First-principles data

HfIr (P21/m, #11); r²SCAN; density: 17.45 g/cm³; energy above competing phases: 50 meV/atom; cohesive energy: 7.75 eV/atom; states at Fermi level: 0.42 per eV per atom
hexagonal FeInO3 (P63/mmc), (21-30) surface; r2SCAN+U; surface energy: 1.4 J/m2
Pd2Si2Y (I4/mmm, #139), temperature: 1200; PET-MAD, by classical dynamics at 300 K; linear thermal expansion at 300 K in dynamics under a universal potential: 13.6 10⁻⁶/K
Be3CuS4 (I-42m, #121), (1 0 2) face; r²SCAN (remark: on (102), O next to Be, H to S); barrier to splitting adsorbed H2O in r2SCAN: 0.87 eV; transition-state energy for splitting H2O in r2SCAN: -0.375 eV; energy of H2O's fragments side by side in r2SCAN: -0.44 eV
GaLaSe2 (Pm, #6); r2SCAN+rVV10; bulk modulus: 65 GPa
Pd4SnSb (Pnma), (111) surface; r²SCAN; surface energy: 0.9 J/m2
C2InLiN4 (Pbcn, #60), (0 1 0) face; r²SCAN; surface energy: 0.6 J/m2
trirutile O6Sb2Zn, (0 0 1) face; r²SCAN; surface energy: 1.8 J/m2
wurtzite AlN (P63mc, #186); HSE06; calculated least direct gap: 5.65 eV; vs expt.: band gap = 6.2 eV (wurtzite, 298 K)
NZn2Zr4 (Fd-3m, #227); r2SCAN+rVV10; density: 7.09 g/cm³; energy above competing phases: 27 meV/atom; cohesive energy: 5.39 eV/atom; states at Fermi level: 0.73 per eV per atom
K2Mo3O10 (C2/c, #15), (3 1 0) face; r²SCAN; surface energy: 0.3 J/m2
C4Hf2Ti3 (C2/m, #12); r²SCAN; energy of formation: -0.9 eV/atom